First-principles data

N5Sc4Y (Immm, orthorhombic)
functional: PET-OMat-S (machine-learned potential)
polycrystalline shear modulus in the Voigt-Reuss-Hill approximation: 140.6 GPa
VRH Young's modulus: 335.9 GPa

CsBr (cesium bromide) (P63/mmc, hexagonal)
functional: PET-MAD-S 1.6 (machine-learned potential)
polycrystalline shear modulus in the Voigt-Reuss-Hill approximation: 2.96 GPa
VRH Young's modulus: 7.96 GPa
energy per atom referenced to the CsCl-type structure: 61.29 meV atom⁻¹
VRH Poisson's ratio: 0.343
experiment: CsBr (Pm-3m): shear modulus 8.8 GPa; CsBr (cubic, Pm-3m): Young's modulus 23 GPa (293 K, polycrystalline average calculated from single-crystal elastic data), Poisson's ratio 0.26 (293 K, polycrystalline average calculated from single-crystal elastic data)

CsI2Rb (P4/mmm, tetragonal)
functional: PBEsol
polycrystalline shear modulus in the Voigt-Reuss-Hill approximation: 7.91 GPa
VRH Young's modulus: 19.79 GPa
elastic stiffness coefficient c11: 23.30 GPa
elastic stiffness coefficient c12: 10.08 GPa
elastic stiffness coefficient c13: 6.28 GPa

Cu3Au-type Pt3Ti, on the lattice of TiAl3
functional: EAM (force field)
polycrystalline shear modulus in the Voigt-Reuss-Hill approximation: 3.85 GPa
VRH Young's modulus: 11.41 GPa
elastic stiffness coefficient c11: 102.1 GPa
elastic stiffness coefficient c12: 98.84 GPa
elastic stiffness coefficient c44: 6.80 GPa
VRH Poisson's ratio: 0.481

OsSe2 (Pnnm)
functional: PET-MAD-S 1.6 (machine-learned potential)
polycrystalline shear modulus in the Voigt-Reuss-Hill approximation: 106.4 GPa
VRH Young's modulus: 263.1 GPa

K2BiSbS4 (C2/m)
functional: PET-OMat-S (machine-learned potential)
polycrystalline shear modulus in the Voigt-Reuss-Hill approximation: 22.89 GPa
VRH Young's modulus: 57.32 GPa
VRH Poisson's ratio: 0.252
aggregate compressional wave velocity VP: 4.106 km/s
transverse wave speed cT in a polycrystalline solid: 2.363 km/s
Debye temperature ΘD from the average sound velocity: 259.8 K

Hg5SSe7Zn3 (R3m, rhombohedral)
functional: Stillinger-Weber (force field)
polycrystalline shear modulus in the Voigt-Reuss-Hill approximation: 22.55 GPa
VRH Young's modulus: 60.04 GPa
elastic stiffness coefficient c11: 98.11 GPa
elastic stiffness coefficient c12: 46.45 GPa
elastic stiffness coefficient c13: 39.52 GPa
elastic stiffness coefficient c33: 88.56 GPa

CuKO (I4/mmm, tetragonal)
functional: PET-OMAD-S (machine-learned potential)
polycrystalline shear modulus in the Voigt-Reuss-Hill approximation: 16.85 GPa
VRH Young's modulus: 43.47 GPa
elastic stiffness coefficient c11: 65.64 GPa
elastic stiffness coefficient c12: 31.69 GPa
elastic stiffness coefficient c13: 15.12 GPa
elastic stiffness coefficient c33: 59.01 GPa

In2GaAlSb4 (P-42m)
functional: MACE-MPA-0 (machine-learned potential)
polycrystalline shear modulus in the Voigt-Reuss-Hill approximation: 20.73 GPa
VRH Young's modulus: 54.03 GPa
elastic stiffness coefficient c11: 62.17 GPa
elastic stiffness coefficient c12: 36.70 GPa
elastic stiffness coefficient c13: 37.69 GPa
elastic stiffness coefficient c33: 63.56 GPa

wurtzite GaAs (P63mc)
functional: PET-OMAD-S (machine-learned potential)
polycrystalline shear modulus in the Voigt-Reuss-Hill approximation: 36.73 GPa
VRH Young's modulus: 92.73 GPa
energy relative to zinc blende: 3.83 meV atom⁻¹
VRH Poisson's ratio: 0.262
empirically estimated Vickers hardness: 5.546 GPa
aggregate compressional wave velocity VP: 4.643 km/s
experiment: GaAs (F-43m): Young's modulus 124 GPa, Poisson's ratio 0.24, microindentation hardness 7.21 GPa; GaAs (cubic, F-43m): longitudinal speed of sound 5.2 km/s; GaAs (phase not stated): shear modulus 46.6 GPa (isotropic average)

Br2FeNiP2 (Pm, monoclinic)
functional: PET-OMat-S (machine-learned potential)
polycrystalline shear modulus in the Voigt-Reuss-Hill approximation: 24.18 GPa
VRH Young's modulus: 62.09 GPa
VRH Poisson's ratio: 0.284
aggregate compressional wave velocity VP: 3.944 km/s
transverse wave speed cT in a polycrystalline solid: 2.167 km/s
Debye temperature ΘD from the average sound velocity: 274.0 K

In2GaAlSe6 (P-6m2)
functional: MACE-MPA-0 (machine-learned potential)
polycrystalline shear modulus in the Voigt-Reuss-Hill approximation: 13.57 GPa
VRH Young's modulus: 37.76 GPa
elastic stiffness coefficient c11: 77.78 GPa
elastic stiffness coefficient c12: 68.37 GPa
elastic stiffness coefficient c13: 32.44 GPa
elastic stiffness coefficient c33: 97.71 GPa